* hexagonal BaVSe3 (P63/mmc), spin-restricted: DFT (LDA) mean density of states in a window of roughly ±0.2 eV centred on E_F 1.100 states/eV per atom